First-principles data

Sn2SeS (space group C2/m)
functional: r²SCAN
enthalpy of formation: -0.40 eV per atom

SbInSe2Te (space group Cm)
functional: r²SCAN+D3(BJ)
mean distance d_avg of the 5 nearest atoms from the In site: 2.827 angstrom

ZnAlAsSe (space group R3m)
functional: PET-OMAD-S (machine-learned potential)
enthalpy of formation: -0.55 eV per atom

Ca6Se3Te2S (space group C2/m)
functional: mBJ
hole effective mass m_h* harmonically averaged over directions: 0.508 m_0